Calculated properties

## H at an interstitial site in amorphous In-Sn-Zn oxide (In:Sn:Zn = 1:1:1 at. ratio), sample-averaged
r2SCAN results
remark: a learned potential made the glass; not checked against measurements; the RPA puts such levels lower in energy
(+1/-1) transition level below the conduction band minimum (most stable site for each charge state, hydride only for charge -1): -1.35 eV

## fluorine-on-oxygen substitutional defect in InGaZnO4 (amorphous, low density, 4.75 g/cm³), O site coordinated by one Ga (1.88 Å), one Zn (2.01 Å) and two In (2.26, 2.45 Å) in the pristine host
HISS results
remark: a learned potential made the glass; not checked against measurements; one site in one model; one of its charges may have a lower form; includes a lasting rearrangement of the glass
transition level ε(−1/+1) measured down from the CBM: 0.01 eV